First-principles data

Crystal, Case, Method, Remark, Transition level above valence band of monoclinic HfO2 (+1/-1) [eV]
H interstitial defect in the vicinity of the monoclinic HfO₂(001)/a-SiO₂ interface, "in monoclinic-phase HfO₂ at 4.7 Å from interface 1, the +1 state bonding to 1 O and the -1 state to 3 Hf", TASK, one site in one model; the same calculation in HSE06 missed its lab check, 3.55